DFT results

HSE06 predicts that the (001) surface of Hf2Au8Zn in Immm (12.7 Å film) (remark: doubtful: it includes the strain energy of another functional's geometry) has a surface energy of 1.45 J/m2. HSE06 predicts that CaFeNiAs2 (100) in I-4m2 (6.0 Å thick) (remark: not the ground state) has a net moment of 0.73 μB/atom.